Simulation summary

Task: estimate the r2SCAN+rVV10 result for IrSn2 (Fm-3m).
Answer: plasma frequency along a 6.06 eV, plasma frequency along b 6.06 eV, plasma frequency along c 6.06 eV and highest plasma frequency of any direction 6.06 eV

Q: What does LDA give for Na2BaGaAlO2N2 (P2/m)?
A: The density is 4.75 g/cm³ and the energy above competing phases is 42 meV/atom.

Task: estimate the r2SCAN+rVV10 result for the (610) face of TiNb2 (P21/m).
Answer: surface energy 2.41 J/m²

Task: estimate the G0W0@r2SCAN result for Si(BO3)F (R3).
Answer: theoretical least direct gap by G0W0 with spin-orbit coupling 10.65 eV and theoretical excess of the least direct gap over the band gap by G0W0 with spin-orbit coupling 0.20 eV